Computed values

Task: estimate the HSE06@PBE result for CdPbTe2 (I4/mcm, No. 140).
Answer: calculated Eg^dir 0.804 eV

Task: estimate the rVV10 result for ScB3As4 (Imm2, No. 44) (at 3 GPa).
Answer: a 3.425 Å, unit-cell edge length b 10.60 Å, cell length c 7.586 Å, mass per unit volume 4.549 g/cm^3, average distance from each atom to its closest neighbor 2.081 Å and average first-shell bond length around the As site 2.047 Å